DFT results

B2GP-PLYP-D3(BJ)//ωB97X-D3(BJ) predicts that the gas-phase dissociative electron attachment e⁻ + GaMeI → GaMe + I⁻ (remark: not checked against measurements) has a thermodynamic threshold (T = 0 K) of -1.14 eV.